First-principles data

ordered Cs$_2$Zn$_{0.5}$Cd$_{0.5}$SbH (Pm, #6)
functional: r²SCAN
formation energy: -0.44 eV per atom

Ca$_2$IrRhO$_6$ (C2/m, #12)
functional: vdW-DF-C09
remark: doubtful: it includes the strain energy of another functional's geometry
formation energy: -2.12 eV per atom

HgTeCl (P-1, #2)
functional: PET-OMAD-S+D3(BJ) (machine-learned potential)
formation energy: -0.38 eV per atom

CrTiZrN3 (I4mm)
functional: HSE06
remark: doubtful: it includes the strain energy of another functional's geometry
formation energy: -1.38 eV per atom

In$_3$Te (Pnma, #62)
functional: OFR2
remark: doubtful: it includes the strain energy of another functional's geometry
formation energy: -0.15 eV per atom

MnAsSe$_4$ (C2/m, #12)
functional: r2SCAN+rVV10
remark: doubtful: it includes the strain energy of another functional's geometry
formation energy: -0.34 eV per atom

RhGaO$_4$ (I4$_1$md, #109)
functional: LDA
remark: doubtful: it includes the strain energy of another functional's geometry
formation energy: -1.42 eV per atom

ZrIr$_6$Al$_5$ (Cmmm, #65)
functional: MACE-MPA-0 (machine-learned potential)
formation energy: -0.91 eV per atom

RhCoP (P4/nmm, #129)
functional: HSE06
remark: doubtful: it includes the strain energy of another functional's geometry
formation energy: -0.58 eV per atom

Zr$_3$Ti$_3$Sn$_2$Si (P-62m, #189)
functional: LDA
remark: doubtful: it includes the strain energy of another functional's geometry
formation energy: -0.67 eV per atom

LaGd$_2$Al$_3$F$_{18}$ (Immm, #71)
functional: SevenNet-0 (machine-learned potential)
formation energy: -3.79 eV per atom

Zr$_4$CoNi (Cmme, #67)
functional: PBEsol
formation energy: -0.32 eV per atom

ordered Mg$_{0.2}$Cd$_{0.6}$Zn$_{0.2}$S$_{0.6}$Se$_{0.4}$ (Cm, #8)
functional: HSE06
formation energy: -0.93 eV per atom

CaMg$_5$Pt$_6$ (Cmmm, #65)
functional: HSE06
remark: doubtful: it includes the strain energy of another functional's geometry
formation energy: -0.92 eV per atom

TiPtSe$_4$ (C2/m, #12), free-standing 2D crystal, 1 layer
functional: SOGGA
remark: doubtful: it includes the strain energy of another functional's geometry
formation energy: -0.69 eV per atom

PtCo2NiIrAl5 (No. 8)
functional: r²SCAN
remark: doubtful
formation energy: -0.77 eV per atom

LaRuIrAsP (C2221)
functional: HSE06
formation energy: -1.08 eV per atom

BaAgCuSe$_2$ (Cmme, #67)
functional: LDA
formation energy: -0.84 eV per atom

Ti3Ir2NiGaSi2 (Amm2)
functional: optB86b-vdW
remark: doubtful: it includes the strain energy of another functional's geometry
formation energy: -0.79 eV per atom

Sr$_3$PbO$_4$ (Pm-3m, #221)
functional: LDA
remark: doubtful: it includes the strain energy of another functional's geometry
formation energy: -2.63 eV per atom

Ba2Ga2Al2Se5S3 (P1)
functional: PBEsol+D3
remark: doubtful: it includes the strain energy of another functional's geometry
formation energy: -1.26 eV per atom

BaAlAsPO8 (P3m1)
functional: HSE06
formation energy: -2.19 eV per atom

Cd2Zn2Hg2S3Se3 (Cm)
functional: r2SCAN+rVV10
remark: doubtful: it includes the strain energy of another functional's geometry
formation energy: -0.61 eV per atom

BaLaZrTiN$_5$ (I4/mmm, #139)
functional: r2SCAN+rVV10
remark: doubtful: it includes the strain energy of another functional's geometry
formation energy: -1.42 eV per atom